Q: What does r2SCAN give for CuAgIn5Sn (space group P4mm) (at 1.5 GPa)?
A: The cell parameter a is 3.165 Å, the c lattice constant is 17.68 Å, the ρ_calc is 8.104 g/cm³, the avg. NN distance r_NN is 2.974 Å, the minimum distance from Cu to its nearest neighbors is 2.806 Å and the maximum first-shell bond length around copper is 2.810 Å.

Task: estimate the PBE result for SiTi (space group Fm-3m).
Answer: cell parameter a 5.096 Å, ρ_calc 3.812 g/cm³, avg. NN distance r_NN 2.548 Å, minimum distance from Si to its nearest neighbors 2.548 Å and maximum first-shell bond length around silicon 2.548 Å
In the lab, SiTi (orthorhombic, Pnma) shows a density of 4.32 g/cm³ (theoretical density).

Q: What does PBE give for Fe3Co2Pd5 (space group C2/m) (+0.8% biaxial strain in the (100) plane)?
A: The cell parameter a is 13.61 Å, the unit cell dimension b is 3.824 Å, the c lattice constant is 5.411 Å, the ρ_calc is 9.853 g/cm³, the avg. NN distance r_NN is 2.652 Å and the minimum distance from Co to its nearest neighbors is 2.659 Å.

Task: estimate the PBE result for a nanosheet of antimony(III) telluride.
Answer: cell parameter a 4.282 Å, unit cell dimension b 10.78 Å, avg. NN distance r_NN 2.921 Å and distance between the outermost atomic planes 6.491 Å

Q: What does PBEsol give for NbWIr6 (space group P-6m2) (uniaxial strain ε = -1% along [0001])?
A: The cell parameter a is 5.516 Å, the c lattice constant is 4.358 Å, the ρ_calc is 20.68 g/cm³, the avg. NN distance r_NN is 2.695 Å, the minimum distance from Ir to its nearest neighbors is 2.691 Å and the maximum first-shell bond length around iridium is 2.804 Å.

Task: estimate the PBEsol result for ordered Ge0.25Si0.75O2 (space group R3m).
Answer: cell parameter a 5.337 Å, c lattice constant 26.24 Å, ρ_calc 2.192 g/cm³ and avg. NN distance r_NN 1.616 Å

Q: What does PBE+D3(BJ) give for WPCl (space group P-6m2) (under an applied pressure of 1 GPa)?
A: The cell parameter a is 3.000 Å, the c lattice constant is 12.79 Å, the ρ_calc is 8.334 g/cm³, the avg. NN distance r_NN is 2.499 Å, the minimum distance from P to its nearest neighbors is 2.479 Å and the maximum first-shell bond length around phosphorus is 2.479 Å.

Q: What does rev-vdW-DF2 give for Sc2Ge2Te5 (space group P-3m1)?
A: The cell parameter a is 4.169 Å, the c lattice constant is 17.06 Å, the ρ_calc is 5.647 g/cm³, the avg. NN distance r_NN is 2.915 Å, the minimum distance from Sc to its nearest neighbors is 2.843 Å and the maximum first-shell bond length around scandium is 3.065 Å.